First-principles data

| formula | space group | case | theory | remark | formation energy [eV] |
|---|---|---|---|---|---|
| Zn4SnSiO8 | I-4 | neutral O_i, 28-atom cell, from the pure elements | DFT-PBEsol | - | 1.59 |
| CuAl7 | P2/m | neutral Vac_Al (site 1 of 5), 32-atom cell, Cu-rich | SevenNet-l3i5 (machine-learned potential) | - | 0.36 |
| Ti3MoAl8 | Amm2 | neutral Ti vacancy (site 3 of 3), 36-atom cell, from the pure elements | DFT-r2SCAN | - | 1.68 |
| W3Mo2 | I4/mmm | neutral Mo-on-W antisite (next to 8 W), 25-atom cell, W-rich | DFT-PBEsol | - | -0.02 |
| WMoS3Se | P3m1 | neutral Vac_W, 24-atom cell, from the pure elements | DFT-r2SCAN | doubtful: it includes the strain energy of another functional's geometry | 6.39 |
| CoAuSi2 | Pmn21 | neutral Si_Au, 32-atom cell, from the pure elements | PET-OMat-S (machine-learned potential) | - | 0.40 |
| Sb4Se3Te3 | P-1 | neutral Vac_Sb (next to 4 Se and 2 Te), 30-atom cell, from the pure elements | PET-MAD-S 1.6 (machine-learned potential) | doubtful: it includes the strain energy of another functional's geometry | 0.63 |
| TiNbAl6 | C2/m | neutral Al vacancy (next to 8 Al, 2 Nb and 2 Ti), 24-atom cell, from the pure elements | DFT (LDA) | - | 2.58 |
| NaTlSb2Te4 | P-1 | neutral Tl_Te (next to 2 Na, 3 Sb and 1 Tl), 32-atom cell, from the pure elements | DFT-PBEsol | doubtful | 1.80 |
| CdZnO2 | P-4m2 | neutral Cu_i, 32-atom cell, from the pure elements | SevenNet-l3i5 (machine-learned potential) | - | 1.59 |
| CuAu-ordered GaAlN2 | P-4m2 | neutral N vacancy, 32-atom cell, from the pure elements | optB88-vdW | doubtful: it includes the strain energy of another functional's geometry | 5.27 |
| InScO3 | P63/mmc | neutral Vac_O (4-fold site), 30-atom cell, from the pure elements | SevenNet-l3i5+D3(BJ) (machine-learned potential) | - | 4.92 |
| NbTi3Si4 | Pmmm | neutral Si_Nb, 32-atom cell, from the pure elements | DFT-PBEsol | doubtful: it includes the strain energy of another functional's geometry | 0.94 |
| Ba2CoWO6 | Fm-3m | neutral Vac_Ba, 30-atom cell, from the pure elements | DFT-PBEsol | - | 6.64 |
| dichromium trisulfide | R-3 | neutral Vac_Cr (site 2 of 3), 30-atom cell, Cr-rich | DFT-PBEsol | - | 2.42 |
| LaPd5 | P6/mmm | neutral Pd vacancy (6-fold site), 36-atom cell, Pd-rich | DFT-PBE | - | 0.96 |
| Al3B5N8 | Cm | neutral B_Al (site 2 of 3), 32-atom cell, from the pure elements | DFT-r2SCAN | - | 0.13 |
| ReSTe | I-4m2 | neutral Re_i, 24-atom cell, from the pure elements | PET-OMat-S (machine-learned potential) | - | 4.62 |
| Hf2Sn2S3Se5 | Pm | neutral Vac_Se (site 4 of 5), 24-atom cell, from the pure elements | DFT (LDA) | doubtful: it includes the strain energy of another functional's geometry | 1.65 |
| MoTe4Br | - | neutral Te vacancy (site 1 of 4) in a sheet, 36-atom cell, from the pure elements | DFT-PBE | doubtful: it includes the strain energy of another functional's geometry | 1.68 |
| GeSb2Se2Te2 | R3m | neutral Vac_Sb (site 2 of 2), 28-atom cell, from the pure elements | DFT (LDA) | doubtful: it includes the strain energy of another functional's geometry | 1.65 |
| NaPd3O4 | Pm-3n | neutral Vac_Pd, 32-atom cell, from the pure elements | PET-MAD-S 1.6 (machine-learned potential) | - | 3.26 |
| HfZr2TiN4 | R3m | neutral Vac_Hf, 32-atom cell, from the pure elements | DFT-PBEsol | - | 3.42 |
| CsCl-type MgPd | - | neutral Vac_Pd, 32-atom cell, Mg-rich | DFT-PBEsol | - | 0.10 |
| Cu2ClBr | P213 | neutral Br_Cl, 32-atom cell, from the pure elements | MACE-MPA-0 (machine-learned potential) | - | 0.22 |
| TaNb3AsP3 | Pmm2 | neutral Ta_Nb (next to 2 As and 4 P), 32-atom cell, from the pure elements | DFT-r2SCAN | - | 0.22 |
| YTeF | R-3m | neutral Vac_F, 24-atom cell, from the pure elements | PET-MAD-S 1.6+D3(BJ) (machine-learned potential) | - | 4.84 |
| Na4SnO3 | P1 | neutral Vac_Na (site 4 of 4), 32-atom cell, from the pure elements | MS2 | doubtful: it includes the strain energy of another functional's geometry | 2.17 |
| CuAl4 | Immm | neutral Al vacancy (next to 8 Al and 4 Cu), 35-atom cell, Al-rich | DFT-r2SCAN | doubtful: it includes the strain energy of another functional's geometry | 0.54 |
| ZrSnS2Se2 | - | neutral S_Se in a sheet, 36-atom cell, from the pure elements | DFT-PBE | - | -0.16 |
| WMo3N4 | P-3m1 | neutral Mo vacancy (site 2 of 2), 32-atom cell, from the pure elements | DFT-PBEsol | - | 0.24 |
| Cd3Hg3Se2Te4 | P1 | neutral Vac_Te (next to 3 Cd and 1 Hg), 24-atom cell, from the pure elements | r²SCAN+D3(BJ) | doubtful: it includes the strain energy of another functional's geometry | 1.83 |